Computed values

crystal	symmetry	system	theory	remark	result
the reaction Ru(EtCp)(dmpd)* → Ru(EtCp)* + dmpd* on Ru(10-15)	-	dmpd: 2,4-dimethylpentadienyl	harmonic transition-state theory on r2SCAN+rVV10//rev-vdW-DF2	the same calculation in rev-vdW-DF2 missed its lab check on barriers; an adsorbate's ring lies on the surface, and has nearly left its metal	log10 k_b (s⁻¹ per site, unit coverages) at 300 °C -12.4
amorphous indium gallium zinc oxide with an atomic ratio of In:Ga:Zn = 1:3:2	-	O atom (bonded to 2 Ga and 1 Zn; 2.91 Å from the defect) at interstitial H (charge -1; as a hydroxyl; nearest metals Zn at 2.6 Å, Zn at 2.7 Å, Ga at 2.7 Å, In at 2.8 Å and Ga at 2.9 Å)	DFT (r2SCAN)	such values missed their lab check; a learned potential made the glass; metals trap two of the electrons, and in HSE06 such forms are almost never as stable as charge +1	¹⁷O NMR quadrupolar coupling parameter C_Q 5.79 MHz; η (EFG) 0.69
Ni2Al3	No. 164	cobalt-on-nickel substitution	optB86b-vdW on r2SCAN geometries	not checked against measurements	heat of solution of cobalt (references: bulk Co and bulk Ni) 0.33 eV
amorphous indium gallium zinc oxide with an atomic ratio of In:Ga:Zn = 4:1:1	-	O atom (bonded to 4 In at 2.05 to 2.39 Å), pristine, quenched model 7	r2SCAN with semicore states	such values missed their lab check; a learned potential made the glass	¹⁷O NMR quadrupolar coupling parameter C_Q 1.99 MHz
water attack facilitated by H2SO4(aq) on the SiN_x model cluster Si(NHSiH3)2F-NHSiH3 with rupture of the Si–N bond	-	3 extra explicit H2O, [preassociated etchant] = 1 M, associative mechanism	PBE0-D3(BJ)/SMD//B3LYP-D4	this method missed its lab check; the change with temperature is unreliable; another of the molecules may react from a side branch more easily; ωB97M-V's Si-N barriers are far below those from measured etch rates	log₁₀(k_TST/s⁻¹) per bond (80 °C, [preassociated etchant] = 1 M) 5.6
(100)-cut slab of alpha-PbO2-type GeO2 (Pbcn) with 12 cationic layers and vacuum on both sides	-	indices in the a, b, c = 4.3, 5.3, 4.8 Å setting, adsorbate-free	one-shot HSE06 on r2SCAN+rVV10 orbitals and geometries	not checked against measurements; the k-mesh can miss a band edge	ionization energy averaged over both surfaces 9.65 eV; E_ea averaged over the two sides 6.11 eV; calculated E_g (counting any surface states) 3.54 eV
reaction NH2OH + SiH3(GeH3) → SiH3(ONH2) + GeH4 in aqueous solution	-	1 M undissociated species in pure water, implicit solvent only	DLPNO-CCSD(T)/CBS//B3LYP-D4 plus ωB97M-V/SMD solvation	checked against only a few measurements	Gibbs free energy change for the reaction at 25 °C -55.9 kJ/mol
uncovered, distorted (100) face of TaN in its cubic phase	-	Sn atom (in ClSn; bonded to Cl, and to Ta of the surface) of reacted SnCl4 (split into Cl2Sn (on Ta) and 2 × Cl (on Ta)), adsorbate coverage of 0.65 per nm²	PBEsol ΔSCF on r2SCAN+rVV10 geometries	not checked against measurements; the thin slab distorts; the surface is metastable, as it has a lower form; the slab is probably too thin, so it may be 0.4 eV off; other products may be lower	work-function-corrected Sn 3d5/2 binding energy shift vs. Sn with 4 bonded Cl neighbours in SnCl4 vapour (Φ of the adsorbate-free surface added) -5.73 eV